First-principles data

* orthorhombic ordered Ba0.5Sr0.5TiO3 in Imm2, orthorhombic, +1.2% isotropic strain within the (010) plane: PBE maximum first-shell bond length around barium 3.027 Å, (010) out-of-plane strain -0.785 %
* Ba3ZrTi2O9 in Pmm2, at 3 GPa: r2SCAN maximum first-shell bond length around barium 2.973 Å, volumetric strain -1.983 %
* orthorhombic Ba2Ge in Pnma, orthorhombic, +2% [100] uniaxial strain: PBE maximum first-shell bond length around barium 3.694 Å, mean ε_trans -0.545 %
* perovskite BaZrS3 in Pnma, orthorhombic, +3% isotropic strain within the (010) plane: PBEsol maximum first-shell bond length around barium 3.472 Å, (010) out-of-plane strain -1.717 %
* monoclinic ordered Ba0.5Ca0.5Mg2As2 in P2/m, monoclinic, -0.8% isotropic strain within the (001) plane: PBEsol maximum first-shell bond length around barium 3.217 Å, (001) out-of-plane strain 0.493 %
* orthorhombic perovskite BaTiO3, at 5 gigapascals: PBEsol maximum first-shell bond length around barium 2.839 Å, volumetric strain -3.414 %
* monoclinic Ba3Cd2As4 in C2/m, monoclinic, -0.5% isotropic strain within the (100) plane: PBE maximum first-shell bond length around barium 4.051 Å, (100) out-of-plane strain 0.273 %
* orthorhombic Ba4BiAs in Cmcm, orthorhombic, +1.5% isotropic strain within the (100) plane: PBE maximum first-shell bond length around barium 4.421 Å, (100) out-of-plane strain -0.749 %
* Ba2SrTi3O9 in Cmmm, -1% biaxial strain in the (001) plane: r2SCAN maximum first-shell bond length around barium 2.833 Å, (001) out-of-plane strain 0.708 %
* orthorhombic ordered Ba1.5Sr0.5Bi in Immm, orthorhombic, +0.75% isotropic strain within the (010) plane: PBE maximum first-shell bond length around barium 4.680 Å, (010) out-of-plane strain -0.474 %
* orthorhombic CsBaI3 in Pnma, orthorhombic, -1.5% [001] uniaxial strain: r2SCAN maximum first-shell bond length around barium 3.719 Å, mean ε_trans 0.451 %
* orthorhombic BaCl2 in Pnma, orthorhombic: PBEsol maximum first-shell bond length around barium 3.521 Å
* orthorhombic Ba2YTaF12 in C222, orthorhombic, -1% [010] uniaxial strain: PBEsol maximum first-shell bond length around barium 3.102 Å, mean ε_trans 0.466 %
* orthorhombic BaTeF6 in Fdd2, orthorhombic, +2% [010] uniaxial strain: r2SCAN maximum first-shell bond length around barium 3.096 Å, mean ε_trans -0.430 %
* Ba4Ti3O10 in Cmce, -0.75% uniaxial strain along [010]: PBEsol maximum first-shell bond length around barium 2.855 Å, mean ε_trans 0.145 %